DFT results

Ca2GeSe4 [P2_1/m] / r2SCAN / cell volume per atom 26 Å^3/atom
3R-Ta2CS2, biaxially strained by +3% in the (0001) plane / HSE06+D3(BJ) / cell volume per atom 16 Å^3/atom
Ag5Cu3 [I4mm], -1% [100] uniaxial strain / r2SCAN / cell volume per atom 15 Å^3/atom
SnIrF6 [R-3] / PBEsol / cell volume per atom 15 Å^3/atom
Nb3Al2Mo4 [P-3m1], -1.5% uniaxial strain along [1-100] / PBEsol / cell volume per atom 16 Å^3/atom
Sb6TeSe3 [Pm] / r2SCAN / cell volume per atom 30 Å^3/atom
Cr2Ru3Sn [P4/mmm] / WC (remark: doubtful) / cell volume per atom 14 Å^3/atom
Pb2Sn2STe3 [Pmmm] / AM05 / cell volume per atom 31 Å^3/atom
Sc2Ti2O7 [Fd-3m], external pressure of 16 GPa / r2SCAN / cell volume per atom 10 Å^3/atom
Be3Zn3Se4Te2 [P3m1] / PET-OMAD-S (machine-learned potential) / cell volume per atom 21 Å^3/atom
RbKP6 [P4/nbm] / r2SCAN / cell volume per atom 32 Å^3/atom
Cd2PbS3 [I4/mmm] / r2SCAN / cell volume per atom 23 Å^3/atom